| crystal | space group | case | method | remark | result |
|---|---|---|---|---|---|
| Hf1 Sb1 Zr1 | #62 | (210) slab | the study of adsorption in HSE06 (starting from r²SCAN's structures) | - | adsorption energy of H by HSE06 -1.437 eV |
| Cd1 O3 Zn2 | #9 | (010) slab | the study of adsorption in HSE06 (starting from r²SCAN's structures) | at this coverage | adsorption energy of H by HSE06 -0.16 eV |
| Hf5 Rh3 | #123 | (110) slab | the study of adsorption in HSE06 (starting from r²SCAN's structures) | - | adsorption energy of H by HSE06 -0.971 eV |
| Ir3 Si5 | #14 | (10-1) slab | the study of adsorption in HSE06 (starting from r²SCAN's structures) | - | adsorption energy of H by HSE06 -0.73 eV |
| HfTi5N5 | C2/m | (010) surface | the study of adsorption in HSE06 (starting from r²SCAN's structures) | - | adsorption energy of H by HSE06 -0.61 eV; adsorption energy of Cl by HSE06 -2.33 eV; adsorption energy of H less that of Cl by HSE06 1.71 eV |
| Hf3 N4 Ti1 | #166 | (01-18) slab | the study of adsorption in HSE06 (starting from r²SCAN's structures) | - | adsorption energy of H by HSE06 -0.713 eV |
| In1 Pd2 Tm1 | #225 | (110) slab | the study of adsorption in HSE06 (starting from r²SCAN's structures) | - | adsorption energy of H by HSE06 -0.42 eV; adsorption energy of S by HSE06 -2.036 eV; adsorption energy of H less that of S by HSE06 1.62 eV |
| HfTiN | Cmmm | (100) surface | the study of adsorption in HSE06 (starting from r²SCAN's structures) | - | adsorption energy of H by HSE06 -1.19 eV; adsorption energy of Cl by HSE06 -3.28 eV; adsorption energy of H less that of Cl by HSE06 2.10 eV |
| Au2 Pt1 | #139 | (001) slab | the study of adsorption in HSE06 (starting from r²SCAN's structures) | - | adsorption energy of H by HSE06 -0.042 eV; adsorption energy of CO by HSE06 -0.58 eV; adsorption energy of H less that of CO by HSE06 0.53 eV |
| Ba2CaO3 | P-3m1 | (10-12) surface | the study of adsorption in HSE06 (starting from r²SCAN's structures) | - | adsorption energy of H by HSE06 0.23 eV |
| Ca3 Ga1 N3 | #176 | (0001) slab | the study of adsorption in HSE06 (starting from r²SCAN's structures) | at this coverage | adsorption energy of H by HSE06 -0.27 eV |
| Ag2HgGeTeS3 | Cm | (010) surface | the study of adsorption in HSE06 (starting from r²SCAN+rVV10's structures) | - | adsorption energy of H by HSE06 0.66 eV |